1. orthorhombic Si2N2O (disilicon dinitride oxide) in Cmc2_1, orthorhombic, phosphorus at the silicon position complexed with aluminum at the silicon position (P(Si)–Al(Si)), charge +1, spin 1/2, about C1 symmetry, nucleus: Si with 1 O at 1.62 Å and 3 N at 1.70 to 1.76 Å, 1.76 Å from the atom with the most spin: DD-PBE0 on HSE06 geometries spin-up minus spin-down electron count in the atom's Voronoi cell -0.001 electrons
2. RuAl(110)/Pca2_1-Hf0.5Zr0.5O2(001)/RuAl(110) heterostructure under short-circuit boundary conditions, 10 cation planes thick, ordered alloy, CsCl-type RuAl strained to fit the film, abrupt single-domain model, polarization counted from cubic fluorite, planes counted from the interface that the polarization points away from: r2SCAN+rVV10 (remark: not checked against measurements) out-of-plane polar cation–anion displacement δz in cation plane 8 0.29 Å, out-of-plane polar cation–anion displacement δz in cation plane 9 0.30 Å
3. H_i defect in amorphous In-Al-Zn oxide, cation ratio In:Al:Zn = 3:1:2, H attached to Zn (1.68 Å) and a second Zn (1.76 Å), 2.52 Å from the closest O, charge state q = -1: DFT-r2SCAN (remark: a learned potential made the glass; this method's wavenumbers just missed their lab check) highest harmonic vibrational frequency of H 1416 1/cm, Bader charge on H -0.44 e
4. host oxygen atom close to the amorphous Al2O3/SnO(001) interface, 3.8 Å into the amorphous Al2O3 from interface 2, total charge +1, reaction: O-H → H on another O, sought towards the channel's middle: HISS + transition-state theory with a kT/h prefactor (remark: one path at one site in one model; an end point may not be fully relaxed; not checked against measurements) log₁₀ of the forward reaction rate (s⁻¹) including zero-point energy at 125 °C 1.6, log₁₀ of the forward reaction rate (s⁻¹) including zero-point energy at 400 °C 6.4